Simulation summary

r2SCAN-D4/SMD//B3LYP-D4 with 12 explicit outer waters predicts that the aqueous equilibrium [Cu(H2O)4]⁺ + C3H3N2⁻ ⇌ [Cu(C3H4N2)(OH)] + 3 H2O (ligand, in any protonation state: pyrazole) (remark: the same calculation in ωB97M-V/SMD missed its lab check; the method's mean absolute error on like measurements is 1.9 log units) has a log10 of the binding constant at 25 °C of 11.7.